At the MACE-MPA-0+D3(BJ) (machine-learned potential) level, rhombohedral Ga5BN6 in R3 shows an elastic stiffness c44 of 83.54 GPa, a Voigt-Reuss-Hill Poisson ratio ν_VRH of 0.257, a Vickers hardness predicted by an empirical model of 15.45 GPa, an isotropic aggregate V_P of 7.223 km/s, a S-wave velocity of the polycrystalline material of 4.130 km/s and a θ_D from the mean sound velocity of 629.3 K.
At the PET-MAD-S 1.6 (machine-learned potential) level, K2Mg2PSb in P3m1 shows an elastic stiffness c44 of 6.15 GPa and a Voigt-Reuss-Hill Poisson ratio ν_VRH of 0.274.